Calculated properties

Compound, Symmetry, System, Theory, Remark, Result
"rearranged form of amorphous HfO2 with F, then modified (added HF: 0.8 per nm²)", -, "recoil ejection of H from the surface, outward normal impulse on the hydrogen atom, bound to 1 surface oxygen atom and recessed 2.64 Å from the highest atom, 1.19 nm² simulation cell at 0 K", r2SCAN molecular dynamics, "not checked against measurements; a learned potential made the glass; from the kinematics of one elastic head-on hit from behind, so not a sputtering threshold", minimum incident He ion energy to reach the recoil threshold 12.1 eV; minimum incident Ne ion energy to reach the recoil threshold 42.8 eV; minimum incident Ar ion energy to reach the recoil threshold 80.7 eV; minimum incident Kr ion energy to reach the recoil threshold 165 eV; minimum incident Xe ion energy to reach the recoil threshold 256 eV; min. e-beam energy for threshold recoil 3.55 keV
pre-reactive complex for gas-phase ligand exchange between SnH₃(CH₃) and BH₃ to form SnH₄ and BH₂CH₃, -, multiplicity = 1, r2SCAN-D4//ωB97X-D3(BJ), not checked against measurements, ΔH(298 K) relative to separated reactants -78.1 kJ/mol
MoF₆ on Si-terminated tetragonal MoSi₂(112) with 6.5 preadsorbed Cl atoms per nm², -, surface cell area 1.24 nm², RPBE//rev-vdW-DF2, "the same calculation in rev-vdW-DF2 missed its lab check on clean surfaces; the surface itself rearranges; the layer rearranges into a higher form than its reference, and a lower one may exist; a ligand has nearly left the adsorbed molecule; may include a further rebuilding of the surface", ΔΔE_ads vs. clean surface (positive = weaker binding) 2.08 eV
"initially bare tetragonal SrTiO3(001), SrO-ended, after replacing 9.9 O per nm² by S", -, 1.21 nm² cell, HSE06//r2SCAN+rVV10, "the slab may be too thin; this coverage is unstable against its neighbours, or a lower structure was missed", "Ev of the slab's upper half relative to E_vac -6.51 eV; lowest unoccupied state in the upper half of the slab, referenced to the vacuum level -4.07 eV"
gas-phase proton-transfer reaction SiBr₃OH + H₂O → SiBr₂(OH)₂ + HBr, -, -, PW6B95-D3(BJ)//ωB97X-D3(BJ), -, ΔHr(T = 298 K) -26.0 kJ/mol
β-Si3N4(10-10) with 4.5 NH2 and 4.5 NH per nm², -, "surface N atom (bonded to 2 Si, and to O of the adsorbate; 2.5 Å below the adsorbate-free surface's top heavy atom) beside adsorbed atomic O, coverage 0.76 per nm²", r2SCAN+rVV10, "at best metastable, as a reacted form is lower; a bond of the surface opens", r(N-Si) 1.74 angstrom; substrate–adsorbate bond distance d(N–O) 1.49 angstrom
amorphous phase of In-Ga-Zn-O with 5:1:6 cation stoichiometry, -, "O atom (bonded to 1 In and 2 Zn; to 2 In and 2 Zn without the defect; 2.69 Å from the defect) at an O vacancy (charge +2; the missing O was bonded to 4 Zn; nearest metals Zn at 2.0 Å, Zn at 2.1 Å, Zn at 2.1 Å, Zn at 2.3 Å and Ga at 3.3 Å)", r²SCAN, "not checked against measurements; a learned potential made the glass; without the cell's charged background, about 0.2 eV higher per unit of positive charge; with the core hole its sign may differ", initial-state contribution to the O 1s binding energy shift from the average over O atoms in the defect-free film 0.07 eV; defect-induced initial-state shift in the O 1s binding energy of the same atom -0.20 eV
aqueous-phase [Zn(C₃H₄N₂)₂(OH)(H₂O)]+, -, "distorted tetrahedral, singlet, ligand bound by 2 ring N, protonated at ring N ×2; ligand, in any protonation state: imidazole", ωB97M-V/SMD//B3LYP-D4 with no outer waters, -, lowest Wiberg bond order from Zn to the ligand's ring N 0.18; highest Wiberg bond order from Zn to the ligand's ring N 0.19; WBO(Zn–OH) 0.24; Zn–OH₂ bond order (Wiberg) 0.10
Ir, Fm-3m, "randomly placed Cu atoms on Ir sites, 12.0 per 100 lattice sites, atoms at rest, averaged over directions", LDA + Kubo-Greenwood on PBEsol geometries, -, electrical resistivity in the T → 0 limit 39.3 μΩ cm; residual resistivity per unit defect concentration 3.3 μΩ cm per % of sites
amorphous gallium-zinc oxide (5:1 Ga:Zn), -, "Ga atom (bonded to 5 O; 3.89 Å from the defect) at an O vacancy with one H 3.9 Å away (charge -1; as H on metal; the missing O was bonded to 2 Ga and 2 Zn; the metals nearest to the vacant site are Ga at 1.4 Å, Ga at 1.7 Å, Ga at 2.1 Å, Ga at 3.0 Å and Ga at 3.6 Å)", r²SCAN, "not checked against measurements; a learned potential made the glass; metals trap two of the electrons; without the cell's charged background, about 0.2 eV higher per unit of positive charge; with the core hole its sign may differ", initial-state contribution to the Ga 1s binding energy shift from the average over Ga atoms in the defect-free film -0.01 eV; defect-induced initial-state shift in the Ga 1s binding energy of the same atom 0.24 eV
reaction Ru(Me-amd)2(CO)2* → Ru(Me-amd)(CO)2* + Me-amd* on Ru/Si-terminated CsCl-type RuSi(110), -, "Me-amd: N,N'-dimethylacetamidinate", harmonic transition-state theory on rev-vdW-DF2, "this method missed its lab check on barriers; the path may rise further; only an estimate, as no saddle converged", "200 °C forward rate constant, log10(k/s⁻¹) 8.1; 300 °C forward rate constant, log10(k/s⁻¹) 8.8; 400 °C forward rate constant, log10(k/s⁻¹) 9.3; common logarithm of the rate constant of the back reaction in s⁻¹ per site, at 300 °C and unit coverages -13.1; log₁₀ of the surface reaction probability per collision from the gas phase at 300 °C -2.5"
reaction Rh(acac)(cod)* → Rh(acac)* + cod* on Rh(211) precovered with 7.3 CO per nm², -, "1.78 nm² cell, acac: acetylacetonate, cod: 1,5-cyclooctadiene", harmonic transition-state theory on optB88-vdW//rev-vdW-DF2, "the same calculation in rev-vdW-DF2 missed its lab check on clean surfaces' barriers; DFT didn't follow the whole path; may be too fast, as any rise to the separated fragments isn't counted", "200 °C forward rate constant, log10(k/s⁻¹) -16.8; 300 °C forward rate constant, log10(k/s⁻¹) -11.6; 400 °C forward rate constant, log10(k/s⁻¹) -7.9; log10 of the reactive sticking probability at 300 °C, assuming no blocking by the layer -12.3"